With r2SCAN+U, we obtain for NiMn5O4(BO3)2 (Pmc21) an oxygen 2p occupation number per atom of 5.1 and a mean energy of the filled oxygen 2p states measured from the valence band edge of -4.66 eV.
With r2SCAN, we obtain for Zr3Ge (P42/n) a zirconium 4d occupation number per atom of 3.1, an occupied Zr 4d band center relative to the Fermi level of -1.37 eV, a germanium 4s occupation number per atom of 1.3, an occupied Ge 4s band center relative to the Fermi level of -8.86 eV, a germanium 4p occupation number per atom of 3.1 and an occupied Ge 4p band center relative to the Fermi level of -2.74 eV.
Calculations on La4Pt7 (C222) with r2SCAN yield a lanthanum 5d occupation number per atom of 2.0, an occupied La 5d band center relative to the Fermi level of -3.30 eV, a lanthanum 4f occupation number per atom of 0.2, an occupied La 4f band center relative to the Fermi level of -2.64 eV, a platinum 5d occupation number per atom of 9.0 and an occupied Pt 5d band center relative to the Fermi level of -3.25 eV.
With r2SCAN, we obtain for Ba2Pt6SiB (R-3m) a barium 5p occupation number per atom of 6.0, an occupied Ba 5p band center relative to the Fermi level of -13.04 eV, a platinum 5d occupation number per atom of 9.1, an occupied Pt 5d band center relative to the Fermi level of -3.25 eV, a silicon 3p occupation number per atom of 3.0 and an occupied Si 3p band center relative to the Fermi level of -4.09 eV.
With r2SCAN, we obtain for La3Ru2Si4 (C2/m) a lanthanum 5d occupation number per atom of 2.2, an occupied La 5d band center relative to the Fermi level of -2.31 eV, a lanthanum 4f occupation number per atom of 0.2, an occupied La 4f band center relative to the Fermi level of -1.63 eV, a ruthenium 4d occupation number per atom of 7.5 and an occupied Ru 4d band center relative to the Fermi level of -2.44 eV.
Calculations on Ho5Ir4Si10 (P4/mbm) with r2SCAN yield a holmium 5d occupation number per atom of 2.3, an occupied Ho 5d band center relative to the Fermi level of -3.10 eV, an iridium 5d occupation number per atom of 8.1, an occupied Ir 5d band center relative to the Fermi level of -3.63 eV, a silicon 3p occupation number per atom of 2.8 and an occupied Si 3p band center relative to the Fermi level of -3.58 eV.
Calculations on Sc4As3Te (Cmmm) with r2SCAN yield a scandium 3d occupation number per atom of 1.8, an occupied Sc 3d band center relative to the Fermi level of -3.03 eV, an arsenic 4s occupation number per atom of 1.6, an occupied As 4s band center relative to the Fermi level of -11.25 eV, an arsenic 4p occupation number per atom of 4.1 and an occupied As 4p band center relative to the Fermi level of -3.17 eV.
With r2SCAN+rVV10, we obtain for C6H3CsN2O6 (P-1) a cesium 5p occupation number per atom of 6.0, a mean energy of the filled cesium 5p states measured from the valence band edge of -6.50 eV, a carbon 2p occupation number per atom of 2.6, a mean energy of the filled carbon 2p states measured from the valence band edge of -5.47 eV, an oxygen 2p occupation number per atom of 4.5 and a mean energy of the filled oxygen 2p states measured from the valence band edge of -3.99 eV.